Simulation summary

- one Sc atom on free-standing monolayer 1H-WSe2 with O in place of one Se of the upper face: HSE06+rVV10 on r²SCAN+rVV10 geometries (remark: the same calculation in r2SCAN+rVV10 missed its lab check) binding energy (at its deepest site, against the free atom, positive if bound) 2.93 eV, energy relative to the free atom (at the transition state for passing through) -0.03 eV, energy relative to an adatom on the pristine sheet (at its deepest site) -1.75 eV, energy relative to an adatom on the pristine sheet (at the transition state for passing through) 1.15 eV